reaction C3F6(g) + e⁻ → C2F3⁻(g) + CF3(g), parent molecule: hexafluoropropene / ωB97M-V//ωB97X-D3(BJ) (remark: not checked against measurements) / reaction threshold energy from thermochemistry at 0 K: 2.36 eV
dissociative (e,2e) reaction of gas-phase ZrO(OH)2 leading to neutral Zr(OH)2 and the O⁺ ion / PBE0-D3(BJ)//ωB97X-D3(BJ) (remark: not checked against measurements; a ground state's spin is unsure) / reaction threshold energy from thermochemistry at 0 K: 21.14 eV
gas-phase dissociative ionization e⁻ + i-C4H10 → tBu + H⁺ + 2 e⁻, parent molecule: isobutane / PBE0-D3(BJ)//ωB97X-D3(BJ) / reaction threshold energy from thermochemistry at 0 K: 17.49 eV
dissociative (e,2e) reaction of gas-phase ScOCl leading to neutral ScCl and the O⁺ ion / B2GP-PLYP-D3(BJ)//ωB97X-D3(BJ) (remark: not checked against measurements; a ground state's spin is unsure) / reaction threshold energy from thermochemistry at 0 K: 20.81 eV
gas-phase DI process e⁻ + Ta(GeH3)Cl4 → 2e⁻ + TaCl4⁺ + GeH3 / B2GP-PLYP-D3(BJ)//ωB97X-D3(BJ) (remark: not checked against measurements) / reaction threshold energy from thermochemistry at 0 K: 9.06 eV
dissociative (e,2e) reaction of gas-phase AsH2Cl leading to neutral AsH2 and the Cl⁺ ion / B2GP-PLYP-D3(BJ)//ωB97X-D3(BJ) (remark: not checked against measurements) / reaction threshold energy from thermochemistry at 0 K: 15.95 eV
dissociative (e,2e) reaction of gas-phase HfH2F leading to neutral HfHF and the H⁺ ion / PBE0-D3(BJ)//ωB97X-D3(BJ) (remark: not checked against measurements; a structure keeps a stray imaginary mode) / reaction threshold energy from thermochemistry at 0 K: 16.80 eV
gas-phase dissociative electron attachment e⁻ + HfCp2Me → HfCpMe + Cp⁻ / B2GP-PLYP-D3(BJ)//ωB97X-D3(BJ) (remark: not checked against measurements) / reaction threshold energy from thermochemistry at 0 K: 3.06 eV
the gas-phase dissociative electron attachment e⁻ + Al(MeCp) → Al⁻ + MeCp / ωB97M-V//ωB97X-D3(BJ) (remark: not checked against measurements) / reaction threshold energy from thermochemistry at 0 K: 3.68 eV
gas-phase DEA reaction HfFCl3 + e⁻ → HfCl3⁻ + F / PBE0-D3(BJ)//ωB97X-D3(BJ) (remark: not checked against measurements) / reaction threshold energy from thermochemistry at 0 K: 5.51 eV
gas-phase ion-pair formation e⁻ + SnPhCl3 → SnPhCl2⁺ + Cl⁻ + e⁻ / ωB97M-V//ωB97X-D3(BJ) (remark: not checked against measurements) / reaction threshold energy from thermochemistry at 0 K: 7.60 eV
the gas-phase dissociative ionization e⁻ + CH2NH2 → CH2=NH + H⁺ + 2 e⁻, parent molecule: aminomethyl radical / r²SCAN-D4//ωB97X-D3(BJ) (remark: not checked against measurements) / reaction threshold energy from thermochemistry at 0 K: 15.40 eV